Q: What does HSE06 give for a defect pair of a H interstitial and Mg on the Hf site in o-HfO$_2$ in #29 (charge 0, spin 1/2, about C1 symmetry, nucleus: Hf with 7 O at 2.02 to 2.27 Å, 2.27 Å from the atom with the most spin) (remark: this charge is never the stable one; the electron may be partly the host's own; the isotropic part lacks core polarization)?
A: The principal component of A(¹⁷⁷Hf) with the smallest absolute value is -13.6 MHz, the intermediate-magnitude principal value of the ¹⁷⁷Hf hyperfine tensor is -14.6 MHz and the hafnium-177 hyperfine interaction tensor eigenvalue farthest from zero is -15.9 MHz.

Task: estimate the PBEsol on HSE06 geometries result for vanadium (V, which isn't a vacancy) on B's site in BN in F-43m (charge -1, spin 3/2, about C3v symmetry, nucleus: B with 4 N at 1.50 to 1.59 Å, 2.57 Å from the atom with the most spin, mean of 3 alike) (remark: the sign means little, as η is near 1).
Answer: ¹¹B quadrupolar coupling constant C$_Q$ 0.44 MHz

Task: estimate the ωB97X-D3(BJ) result for the gas-phase formation of GeH$_2$(CH$_2$CH$_3$)$_2$ and ZnH(C$_2$H$_5$) from GeH$_3$CH$_2$CH$_3$ and Zn(C$_2$H$_5$)$_2$ via ligand exchange.
Answer: newly formed Ge–C bond distance in product 1 1.96 Å, Mayer bond order between the newly bonded Ge and C atoms in the first product 1.02, Ge Hirshfeld charge (first product) 0.31 e, new Zn–H bond length in the second product 1.54 Å, Mayer bond order of the new Zn-H bond in the second product 0.94 and Hirshfeld charge at the Zn center of the second product 0.41 e

Q: What does PBEsol give for the band of the O-H stretch of hydrogen-bonded OH bonded to Si (one mode per cell) at the reacting site before the step O-HfCl3* + MeOH → O-HfCl2(OMe)* + HCl (earlier: HfCl4 binds at O-H and loses Cl as HCl) on hydroxylated α-cristobalite SiO$_2$(101) (single silanols, 4.9 OH/nm²) (cell area 1.6 nm²) (remark: such values missed their lab check in r2SCAN+rVV10)?
A: The harmonic frequency ω is 3441 cm-1.